Simulation summary

Within DFT-PBEsol, As2Ga3InN2 [Pm] is found to have a mean In–neighbor distance (2 nearest neighbors) of 2.176 Å and a mean Ga–neighbor distance (2 nearest neighbors) of 2.024 Å.